Task: estimate the r²SCAN molecular dynamics result for one impact of a neutral 5 eV Cl atom on bare a-InGaZnO4 (normally incident, aim offset 0.1 Å from the highest In atom, line passing O (at the top) at 1.69 Å and In (1.2 Å below the top) at 0.10 Å, slab 0 K) (remark: not checked against measurements; one trajectory, not a mean; a learned potential made the glass).
Answer: substrate broken-bond count (final state) 0.00